Calculated properties

With r2SCAN meta-GGA, we obtain for RaCa2Y6O12 (P-6) an electron mass (in the ab plane) of 2.4 m_e and an electron mass (along c) of 0.23 m_e. With r2SCAN+rVV10, we obtain for NbF₅ (C2/m, No. 12) an electron mass (at 20° from a) of 3.7 m_e and an electron mass (along b) of 4.2 m_e.